According to DFT-PBEsol, the (001) surface of HfMoGe (Pnma) (16.5 Å film) has a γ_surf of 2.37 J/m^2. Measurements on MgSe (zinc blende, F-43m) find a band gap of 4.05 eV (300 K). According to GW (G0W0 from r²SCAN), wurtzite MgSe has a calculated largest eigenvalue gap in the neighborhood of the Fermi level of 4.342 eV and a calculated E_gap (HOMO-LUMO) of 4.342 eV. According to SG4, a neutral missing Sc atom in AgCuScY (P4mm) (32-atom cell, from the pure elements) (remark: doubtful: it includes the strain energy of another functional's geometry) has an energy of formation of 1.65 eV. At the HSE03 level, Cd4S3Se2Zn(010) (Cm) (6.2 Å film) shows a calculated smallest valence-to-conduction band gap at the same k-point of 2.464 eV. At the PET-OMat-S (machine-learned potential) level, Hf2N(010) (Pnnm) (13.6 Å film) shows a γ_surf of 2.14 J/m^2. According to DFT (r2SCAN), a neutral Ga vacancy in Hf4ZnGaN2 (P-6m2) (32-atom cell) has an average DOS within approximately ±0.4 eV of the Fermi level of 0.397 states/eV per atom. At the DFT (r2SCAN) level, the (100) surface of Ti2VC3 (I4/mmm) (4.5 Å film) shows a mean nearest-neighbour distance of 2.055 Å, a film thickness (nucleus to nucleus) of 3.085 Å and a smallest interatomic separation of 1.989 Å. According to r²SCAN+rVV10, substitutional Nb on the Hf site in 1T-HfTe2 (P-3m1) (1 in 9) (remark: doubtful: it includes the strain energy of another functional's geometry) has an energy of substitution of 1.77 eV. According to DFT (r2SCAN), substitutional Pt on the In site in delafossite CuInO2 (R-3m) (1 in 7) has an energy of substitution of 4.35 eV. According to DFT-PBEsol, MoV3(010) (Cmcm) (16.8 Å film) has an average DOS within approximately ±0.2 eV of the Fermi level of 1.345 states/eV per atom. At the hybrid DFT (HSE06) level, Ca3CuIn3Si2(10-10) (P-62m) (12.5 Å film) shows an average DOS within approximately ±0.2 eV of the Fermi level of 0.241 states/eV per atom. At the DFT (r2SCAN) level, a neutral Ti vacancy (site 1 of 2) in Ti4GaAlN2 (P-6m2) (32-atom cell) shows an average outward relaxation of the first-neighbor shell around the defect of 0.083 Å and a maximum host-atom displacement of 0.083 Å. At the r²SCAN+SOC level, Cu5Pd(100) (Cmmm) (7.3 Å film) (remark: doubtful) shows an average DOS within approximately ±0.2 eV of the Fermi level of 0.345 states/eV per atom. At the r²SCAN+D3(BJ) level, substitutional Br on the Se site (site 4 of 4) in AlSe (P63mc) (1 in 24) shows an energy of substitution of 1.29 eV. At the DFT-PBEsol level, substitutional Mn on the Cu site (next to 10 Cu and 2 Ni) in Cu8Ni (I4/mmm) (1 in 24) shows a unit-cell edge length a of 7.548 Å, a c-axis length of 3.555 Å, a mean dopant-site bond length (CN = 12) of 2.520 Å and a volumetric strain based on volume per atom of 0.700 %. At the optB86b-vdW level, Cd2CsRb3Sn2Te8 (P222) (remark: doubtful: it includes the strain energy of another functional's geometry) shows a mixing energy relative to Rb2CdSnTe4 and Cs2CdSnTe4 in the I-42m structure of 1.951 meV atom⁻¹. At the DFT (r2SCAN) level, a neutral missing Sn atom in PbSSeSn (P21/m) (32-atom cell, from the pure elements) shows an energy of formation of 1.20 eV. At the revTPSS level, CrS2Sb3Se6 (C2/m) (remark: doubtful: it includes the strain energy of another functional's geometry) shows a formation energy per atom of -0.30 eV/atom. According to DFT-PBEsol, Pb substituting for Ga in Rh2Ga2Ge (P-3m1) (1 in 12) has an average DOS within approximately ±0.4 eV of the Fermi level of 0.479 states/eV per atom. According to SCAN+rVV10, substitutional Bi on the Sn site (site 1 of 2) in a sheet of Se4Sn3 (1 in 12) (remark: doubtful: it includes the strain energy of another functional's geometry) has an energy of substitution of 0.19 eV. According to hybrid DFT (HSE06), a neutral missing Al atom in AlFe3Y2 (P63/mmc) (36-atom cell, from the pure elements) (remark: doubtful: it includes the strain energy of another functional's geometry) has an energy of formation of 2.08 eV. At the hybrid DFT (HSE06) level, BrCsFeI2 (C2/m) shows a total magnetic moment per atom of 0.80 μ_B/atom. At the HISS level, AuIn2Ni(11-20) (P-3m1) (4.2 Å film) shows a calculated E_g of 0.00 eV. At the DFT (r2SCAN) level, AgMnS4Zr (Imma) (remark: not the ground state) shows a largest on-site spin moment of 3.945 μ_B.